Calculated properties

| formula | symmetry | method | shear modulus [GPa] | Young's modulus [GPa] | Poisson ratio | density [g/cm³] | hydrostatic bulk modulus [GPa] | universal anisotropy index |
|---|---|---|---|---|---|---|---|---|
| monoclinic Sm4Mg7Ge6 | C2/m | r2SCAN | 47.9 | 116 | 0.21 | 5.28 | 65.4 | 0.19 |
| Sc8FeCu2 | C2/m | r2SCAN | 37.2 | 95.0 | 0.28 | 4.10 | 70.6 | 0.29 |
| Zr10CrSb5 | I422 | r2SCAN | 57.3 | 147 | 0.29 | 7.46 | 114 | 0.41 |
| tetragonal La3Mg2Ag | P4/mmm | r2SCAN | 19.7 | 50.8 | 0.29 | 5.26 | 39.3 | 1.5 |